r2SCAN predicts that a phosphorus atom occupying an oxygen lattice site (PO) (site 2 of 4) in UI2O8 in P21/c (1 in 32) has a total spin moment m_s of the cell of 1 μ_B and a maximum atom-resolved spin moment of 0.534 μ_B.
HSE06 predicts that the ZrIrCoZn(110) surface in F-43m (6.5 Å film) has an electron work function of 4.18 eV.
PBEsol+D3 gives a neutral Ga vacancy (site 6 of 6) in Ga6NP5 in P3m1 (48-atom cell, from the pure elements) (remark: doubtful: it includes the strain energy of another functional's geometry) a formation energy E_f of 3.88 eV.
r2SCAN gives the LaSbO4(001) surface in C2/c (10.2 Å film) an E_surf of 1.16 J m-2.